Computed values

With MS0, we obtain for the (100) surface of ZnAs2 (P43212) (8.0 Å film) an electron affinity χ of 4.26 eV.

Calculations on a substitutional Fe impurity at the Co site (next to 4 Co and 8 Ni) in W-Co-Ni compound WCo3Ni4 (No. 139) (site fraction 1/12) with GGA-PBEsol yield a substitution energy of -0.21 eV.